| compound | space group | system | functional | remark | result | experimental value |
|---|---|---|---|---|---|---|
| LaPRh | I41md | -2.4% strain along [110], no Poisson relaxation | HSE | - | density of electronic states g(E) within roughly 0.2 eV on either side of the Fermi level 0.383 states/eV per atom; strain-induced change in total energy 6.948 meV per atom; tension-positive uniaxial stress -4.771 GPa | - |
| wurtzite BeTe | - | biaxial ε∥ = +1.5%, (11-20) plane | DD-RSH-CAM | - | calculated Eg^dir 3.619 eV | unstrained BeTe (zinc blende, F-43m): smallest direct gap 4.1 eV (300 K, optical reflection) |
| CdMgSe2 | Cm | - | r²SCAN | - | atomic volume 28 A^3/atom | - |
| In5P2Sb3 | R3m | - | PBE0-1/3 | - | calculated Eg^dir 0.901 eV | - |
| SbAlPAs | R3m | - | MS-PBEl | - | ΔEf 0.0 eV/atom | - |
| cubic CdO2 | Pa-3 | - | PBEsol+D3(BJ) | - | maximum zone-centre phonon frequency ω_max of the modelled cell 863.0 cm^-1 | - |
| AlO3Ti | R-3 | - | r²SCAN | without LO-TO splitting | ω_max(Γ) 735 cm^-1 | - |
| BNi2Rh4Ti2 | I4/mmm | - | r2SCAN+rVV10 | - | atomic volume 13 A^3/atom | - |
| Ge2O7ScY | C2 | -2.4% equibiaxial strain in (001), other strain components zero | GGA-PBEsol | without LO-TO splitting | ω_max(Γ) 911 cm^-1 | - |
| MgSi5 | P-6m2 | - | r²SCAN | - | density ρ 3.024 g/cm^3; average nearest-neighbor distance ⟨dNN⟩ 2.664 Å; unit-cell parameter a 2.848 Å; c-axis length 12.87 Å; Si-site bond length averaged over the 12 nearest neighbours 2.763 Å | - |
| BeSeTe3Zn3 | R3m | - | evGW0@r2SCAN | - | calculated band-gap energy 2.3 eV | - |
| CaGaGePt2 | I4mm | - | GGA-PBEsol | - | c-axis resistivity–mean free path product 15.93 10⁻¹⁶ Ω m² | - |
| As3Ca2N8P | P1 | - | GGA-PBEsol | - | ⟨ε∞⟩ 5.007; long-wavelength index of refraction (isotropic average) 2.238 | - |
| AlMo | Fd-3m | - | AM05 | - | density of electronic states g(E) within roughly 0.2 eV on either side of the Fermi level 0.275 states/eV per atom | - |
| PbZnSnTe3 | Imm2 | - | MACE-MPA-0 (machine-learned potential) | without LO-TO splitting | ω_max(Γ) 117 cm^-1 | - |
| GeN8Si5 | F-43m | - | r²SCAN | - | atomic volume 8 A^3/atom | - |
| BCuGaNaO4 | I-4 | - | HSE | without LO-TO splitting | ω_max(Γ) 895 cm^-1 | - |
| CrB-type GeY | - | [100] axis strained uniaxially by -2.4% | HSE | - | density of electronic states g(E) within roughly 0.2 eV on either side of the Fermi level 0.422 states/eV per atom; mean Fermi velocity ⟨vF⟩ 5.511 10⁵ m/s; tension-positive uniaxial stress -2.929 GPa | - |
| Sb2S2Te | R-3m | - | rev-vdW-DF2 | - | GH 22.37 GPa; Young's modulus E in the Hill approximation 55.44 GPa; elastic constant C11 82.52 GPa; elastic constant C12 28.55 GPa; elastic constant C13 20.95 GPa | - |
| monoclinic wolframite-type CuO4W | - | +3% equibiaxial strain in (010), other strain components zero | vdW-DF-cx | not the ground state; doubtful: the run may have ended in a false, metastable or unconverged electronic or spin state | total magnetic moment per atom 0.0 μB per atom | - |
| Al3Bi2GaP2 | R3m | +1.5% equibiaxial strain in (0001), other strain components zero | PBEsol+D3(BJ) | - | strain-induced change in total energy 4.381 meV per atom; mean in-plane stress σ∥ (positive = tensile) 1.833 GPa | - |
| CaMg3O2S2 | C2 | - | r²SCAN | - | ΔEf -2.3 eV/atom | - |
| SSe5TiZr2 | Cm | at a pressure of 1 GPa | HSE06+D3(BJ) | - | atomic volume 22 A^3/atom | - |
| Pb2CdI6 | P-31m | at 3 GPa | HSE06+D3 | without LO-TO splitting | ω_max(Γ) 130 cm^-1 | - |